Computed values

According to HSE06, Y on Ti's site next to interstitial H in anatase TiO2 (space group I41/amd) (charge +1, spin 1/2, about Cs symmetry, nucleus: O with 2 Ti at 2.13 Å and 1 Y at 2.34 Å, with the most spin) (remark: a lower, rearranged state exists) has a principal component of A(¹⁷O) with the smallest absolute value of 80.6 MHz, an intermediate-magnitude principal value of the ¹⁷O hyperfine tensor of 83.1 MHz, a ¹⁷O principal hyperfine coupling constant (largest in magnitude) of -310 MHz and a core-polarization contribution to the ¹⁷O isotropic hyperfine coupling constant of 112 MHz.
At the RPBE//r2SCAN+rVV10 level, the removal of one surface atom as H2O(g) on Y2O3(111) (bixbyite phase, hydroxylated, 3.1 μ-OH/nm²) + 4.1 adsorbed HCl/nm² (surface area of 1.94 nm² per cell) (remark: not checked against measurements; a rebuilt layer, which a real surface needn't reach; an upper bound) shows a removal energy of the most easily removed site found, with surface species providing any ligands of 0.34 eV.
At the LAK on r2SCAN geometries level, an O atom (bonded to 3 In; 3.91 Å from the defect) at interstitial H (charge -1; as H on metal; nearest metals In at 1.9 Å, In at 2.0 Å, Ga at 2.7 Å, In at 3.2 Å and In at 3.2 Å) in indium gallium oxide (amorphous, 3 In per 1 Ga) (remark: such values missed their lab check; a learned potential made the glass; usually not the lowest form at this charge; includes a lasting rearrangement of the glass) shows a C_Q (e²qQ/h) of ¹⁷O of 3.57 MHz.
According to PBE0-D3(BJ)/SMD//B3LYP-D4, the reaction of HF with Ga(OH)2(H2O)–PH2 (model compound for GaP) that cleaves the Ga–P linkage in aqueous solution (with 1 additional explicit H₂O, etchant 1 mol/L, path beginning with the incoming ligand binding to the metal) (remark: this method missed its lab check; includes the metal's uptake of water; the metal may hold too few waters) has a second-intermediate free energy referenced to the free reactants (bond not yet broken, entering group other than water bonded to the metal, 25 °C) of -5.0 kJ/mol and a ΔGPC relative to isolated reactants (T = 25 °C) of -5.7 kJ/mol.